First-principles data

When Be_i in amorphous W$_{50}$Si$_{20}$N$_{30}$ (initial guess: largest voids, structure relaxed, mean across sites) is calculated with PBEsol on r2SCAN geometries (remark: the same calculation in r2SCAN missed its lab check; a learned potential made the glass; single hops understate the barrier to diffusion), the minimum single-hop barrier is 0.98 eV and the insertion energy at the transition state of the easiest hop, with respect to bulk Be is 0.49 eV.
We ran r2SCAN on Pt_i in amorphous Ta$_{50}$C$_{25}$N$_{25}$ (initial guess: largest voids, structure relaxed, mean across sites) (remark: this method missed its lab check; a learned potential made the glass; other atoms move most in some hops; the glass settled further at some sites; single hops understate the barrier to diffusion) and found that its minimum single-hop barrier is 1.74 eV.
When an extra In atom in amorphous Hf41Si11N48 (relaxed from the largest voids, mean over sites) is calculated with r2SCAN (remark: this method missed its lab check; a learned potential made the glass; single hops understate the barrier to diffusion), the minimum single-hop barrier is 1.80 eV and the insertion energy at the transition state of the easiest hop, with respect to bulk In is 3.24 eV.
When an extra Sb atom in amorphous Ru72B28 (relaxed from the largest voids, mean over sites) is calculated with r2SCAN (remark: this method missed its lab check; a learned potential made the glass; other atoms move most in some hops; single hops understate the barrier to diffusion), the minimum single-hop barrier is 1.86 eV.
We ran RPBE on r2SCAN geometries on Be_i in amorphous Ru$_{70}$Ta$_{30}$ (initial guess: largest voids, structure relaxed, mean across sites) (remark: the same calculation in r2SCAN missed its lab check; a learned potential made the glass; some hops end in hardly any well; single hops understate the barrier to diffusion) and found that its minimum single-hop barrier is 1.17 eV.
When Pt_i in amorphous WSi$_2$ (initial guess: largest voids, structure relaxed, mean across sites) is calculated with PBEsol on r2SCAN geometries (remark: the same calculation in r2SCAN missed its lab check; a learned potential made the glass; single hops understate the barrier to diffusion), the minimum single-hop barrier is 1.13 eV and the insertion energy at the transition state of the easiest hop, with respect to bulk Pt is -0.36 eV.